- reactant complex of the gas-phase ligand exchange IrF6 + Al(N(CH3)2)3 → Ir(N(CH3)2)F5 + Al(N(CH3)2)2F, quartet: ωB97X-D3(BJ) (remark: spin-contaminated) Ir-F distance (bond that the reaction breaks) 2.10 Å, Ir-F Mayer bond order (bond that the reaction breaks) 0.30, Al-N distance (bond that the reaction breaks) 2.03 Å, Al-N Mayer bond order (bond that the reaction breaks) 0.53, Ir-N distance (bond that the reaction forms) 3.92 Å, Ir-N Mayer bond order (bond that the reaction forms) 0.00